Simulation summary

Q: What does PBE give for H4CoO2BrCl (Cm)?
A: The average distance from the Co site to its 2 nearest neighbors is 2.011 Å.